Calculated properties

formula & symmetry & theory & shear modulus (Hill average) [GPa] & Young's modulus (Hill average) [GPa] & Poisson's ratio (Hill average) \\
\hline
Pt$_3$SnSeS$_7$ & Cm & rVV10 & 29.11 & 72.50 & 0.245 \\